crystal	space group	case	functional	1D u_rms (Zr, 0 K, HSE06) [Å]	1D u_rms (Zr, 298 K, HSE06) [Å]
Na2ZrTeO6	P21/c	element: Zr	harmonic phonons in HSE06 (as a correction to r2SCAN's)	0.0313	0.055